Calculated properties

Crystal, Space group, System, Method, Remark, Energy relative to the P4/mmm order with 50% unlike pairs [meV/atom]
Rh3Ni3Ru2Al8, P4/mmm, P4/mmm order with 83% unlike pairs, hybrid DFT (HSE06), doubtful: it includes the strain energy of another functional's geometry, 24.44